Simulation summary

monoclinic Al₃PtRu₂ (space group #10) by rev-vdW-DF2 => average volume per atom 13.7 A^3/atom
hexagonal NbTi₂C₂Si (space group #187) by DFT-PBEsol => average volume per atom 12.0 A^3/atom
tetragonal CdAg₂O₄ (space group #88) by PET-OMat-S+D3(BJ) (machine-learned potential) => softest optical mode frequency at q = 0 (negative if unstable) 86.68 1/cm, directionally averaged lattice thermal conductivity κL at room temperature 6.252 W/m·K, phonon thermal conductivity perpendicular to the c-axis at room temperature 6.761 W/m·K, lattice thermal conductivity in the c direction at room temperature 5.234 W/m·K, isotopically pure lattice thermal conductivity κ_pure at room temperature, averaged over x, y and z 6.309 W/m·K
orthorhombic NiBaAs₂ (space group #63) by DFT (LDA) (remark: doubtful: it includes the strain energy of another functional's geometry) => enthalpy of formation -0.79 eV per atom
Cu3Zn5 (space group Cmmm) by MACE-MPA-0 (machine-learned potential) => softest optical mode frequency at q = 0 (negative if unstable) 78.81 1/cm
B2 nickel monoaluminide (space group #221) by DFT (r2SCAN) => electronic density of states near the Fermi level (within about 0.4 eV) 0.430 states/eV per atom
KCdSbCl6 (space group P312) by hybrid DFT (HSE06) (remark: without LO-TO splitting) => highest-frequency Γ mode without LO–TO splitting 250 1/cm
tetragonal Cu₂SrTe₂ (space group #139) by hybrid DFT (HSE06) => softest optical mode frequency at q = 0 (negative if unstable) 45.77 1/cm
A15 V3Pt (space group Pm-3n), +2.4% biaxial strain in the (001) plane, other dimensions held by DFT (LDA) => electronic density of states near the Fermi level (within about 0.2 eV) 1.475 states/eV per atom, strain energy 26.54 meV/atom, ⟨σ∥⟩ (tension positive) 12.74 GPa
monoclinic Cs₅HBr₃F (space group #8) by DFT (r2SCAN) => enthalpy of formation -1.86 eV per atom
orthorhombic MgCaSrAsSb (space group #36) by LAK => enthalpy of formation -1.06 eV per atom
monoclinic dialuminum trisulfide (Al₂S₃) (space group #9) by r2SCAN+D3(BJ) => average high-frequency dielectric constant 4.518, mean long-wavelength refractive index 2.126
TiPt2S3Se3 (space group Cm), -2.25% biaxial strain in the (001) plane, other dimensions held by r2SCAN+D3(BJ) => strain energy 12.83 meV/atom, ⟨σ∥⟩ (tension positive) -4.676 GPa
monoclinic ThNa₂Rb₂O₄ (space group #12) by DFT-PBEsol => enthalpy of formation -2.13 eV per atom
Mg3ZnSe4 (space group P-43m), at 10 GPa by DFT (r2SCAN) => lattice parameter a 5.608 Å, calculated density 4.277 g/cc, mean distance to the closest neighbouring atom 2.400 Å, average of the 4 shortest interatomic distances from the Mg site 2.448 Å
trigonal PdLiKF₆ (space group #149) by PBEsol+DMFT => largest lasting magnetic moment of any d shell in the paramagnetic regime 0.037 μ_B, highest instantaneous on-site magnetic moment of the d electrons 1.007 μ_B
tetragonal Pd₃W (space group #139), at 5 gigapascals by DFT (r2SCAN) => lattice parameter a 3.824 Å, c-axis length 7.925 Å, calculated density 14.42 g/cc, mean distance to the closest neighbouring atom 2.704 Å, shortest center-to-vertex distance in the W coordination polyhedron 2.704 Å, largest W–ligand distance in the first coordination shell 2.753 Å
hexagonal Lu₂MgN (space group #194) by PET-OMat-S (machine-learned potential) (remark: without LO-TO splitting) => highest-frequency Γ mode without LO–TO splitting 378 1/cm
Hf5TiSn2 (space group I4/mmm) by hybrid DFT (HSE06) => average volume per atom 21.2 A^3/atom
orthorhombic VK₃S₂Se₂ (space group #35) by DFT (r2SCAN) => static dielectric constant κ 2.9
tetragonal Ga₂IrRhBa (space group #119) by DFT-PBEsol (remark: without LO-TO splitting) => highest-frequency Γ mode without LO–TO splitting 245 1/cm
tetragonal NiRu₂ (space group #139) by PET-OMat-S (machine-learned potential) => average volume per atom 12.9 A^3/atom
orthorhombic InPt₂Zn (space group #25), -0.5% equibiaxial strain in (010) by DFT-PBEsol (remark: without LO-TO splitting) => highest-frequency Γ mode without LO–TO splitting 195 1/cm
monoclinic Fr₃At₂IBr₃Cl₃ (space group #8) by DFT-PBEsol => calculated electronic band gap 1.81 eV
monoclinic Sn₂LiI₅ (space group #5), [100] axis strained uniaxially by +2% by DFT-PBEsol (remark: without LO-TO splitting) => highest-frequency Γ mode without LO–TO splitting 214 1/cm
monoclinic Zn₃CdS₂Te₂ (space group #6) by DFT-PBEsol => hole effective mass mh* harmonically averaged over directions 0.199 m0, shear modulus (VRH average) 23.70 GPa, aggregate Young's modulus Y (VRH) 62.50 GPa, Poisson's ratio from the Hill-averaged bulk and shear moduli 0.318, speed of sound (longitudinal, polycrystalline) 4.112 km s⁻¹
tetragonal YBaTe₂F (space group #123) by hybrid DFT (HSE06) => calculated lowest direct bandgap 1.524 eV, hole effective mass mh* harmonically averaged over directions 0.394 m0
YScCSe (space group P-6m2) by DFT-PBEsol (remark: without LO-TO splitting) => highest-frequency Γ mode without LO–TO splitting 542 1/cm
BaCd2AgGe (space group I4mm) by vdW-DF-C09 (remark: doubtful: it includes the strain energy of another functional's geometry) => enthalpy of formation -0.38 eV per atom
GaSeF (space group P21/m) by SCAN => hole effective mass mh* harmonically averaged over directions 2.040 m0
hexagonal ZnCu₃ (space group #187) by MACE-MPA-0 (machine-learned potential) => enthalpy of formation -0.02 eV per atom [experiment: ZnCu3 (phase not stated): formation enthalpy -30.1 kJ/mol (298 K)]
CdZn4S4Se (space group I-4m2) by DFT (LDA) => shear modulus (VRH average) 30.90 GPa, aggregate Young's modulus Y (VRH) 81.95 GPa, elastic stiffness coefficient c11 127.7 GPa, elastic stiffness coefficient c12 40.28 GPa, elastic stiffness coefficient c13 66.19 GPa